Calculated properties

Compound	Space group	Functional	G_H [GPa]	Hill Young's modulus E_H [GPa]	ω_max(Γ) of the simulation cell [1/cm]	Mixing energy relative to ZnGeO3 and ZnSiO3 in the Pnma structure [meV per atom]	ν_H	v_L (polycrystal) [km s⁻¹]
Zn4SiGe3O12	P-1, no. 2	rigid-ion Morse (force field)	119.5	303.9	911.5	3.568	0.272	7.728